Computed values

When InGa5As6 (P3m1) (-2% uniaxial strain along [0001]) is calculated with DFT-PBEsol, the average transverse strain is 0.338 %.
We ran DFT-r2SCAN on Zn2SnGeO6 (R3) (+0.75% biaxial strain in the (0001) plane) and found that its electron effective mass m* is 0.21 m_e.
When orthorhombic BaSrZr2O6 (Amm2) (ε_[001] = +0.5%, uniaxial) is calculated with DFT-PBEsol, the V/N is 14 Å³ per atom.
When Si3CGe2 (Cm) is calculated with DFT-PBE (remark: doubtful: it includes the strain energy of another functional's geometry), the formation energy per atom is 0.3 eV/atom.